NaSrBr3(01-15) surface (R-3, No. 148) by r²SCAN+rVV10 -> surface energy σ 0.27 J/m2
AgAlGeTe4(211) surface (I-4, No. 82) by DFT-r2SCAN -> surface energy σ 0.40 J/m2
MAB phase Mn2AlB2 (Cmmm), (111) surface by DFT-r2SCAN -> surface energy σ 2.07 J/m2
TaMnP(112) surface (Pnma, No. 62) by DFT-r2SCAN -> surface energy σ 1.90 J/m2
La2Ni4Zn5(010) surface (Fmmm, No. 69), non-spin-polarized by DFT-r2SCAN -> surface energy σ 1.16 J/m2
Rb2InGe4As7 (Cm), (40-1) surface by r²SCAN+rVV10 -> surface energy σ 0.45 J/m2
MnFe3Si4(2-1-13) surface (R3, No. 146) by DFT-r2SCAN -> surface energy σ 2.08 J/m2
Fe6Ga2B (P-62m), (21-30) surface by DFT-r2SCAN -> surface energy σ 2.03 J/m2
Cu6CrO8(111) surface (Fm-3m, No. 225) by DFT-r2SCAN -> surface energy σ 0.84 J/m2
Ba8Sb4O17(010) surface (Cm, No. 8) by DFT-r2SCAN -> surface energy σ 0.68 J/m2
MnCoSi2(101) surface (P21, No. 4), non-spin-polarized by DFT-PBEsol -> surface energy σ 2.60 J/m2
Zr2Fe3Si(10-11) surface (P63/mmc, No. 194) by DFT-r2SCAN -> surface energy σ 2.47 J/m2
lambda-WFe2(11-23) surface by DFT-r2SCAN -> surface energy σ 3.02 J/m2
Mo3Si4 (I4/mmm), (103) surface by DFT-r2SCAN -> surface energy σ 2.50 J/m2
spinel cadmium aluminate(100) surface (Fd-3m, No. 227) by DFT-r2SCAN -> surface energy σ 1.45 J/m2
CaAlSiN3 (Cc), (010) surface by DFT-r2SCAN -> surface energy σ 1.78 J/m2